Simulation summary

Within HSE06, Ba₈AuSb₅ (I4̄) is found to have a computed E_gap of 1.17 eV. Li3Zn2SbO6 (C2/m) was studied in r2SCAN+rVV10, where its heat of formation equals -1.93 eV/atom.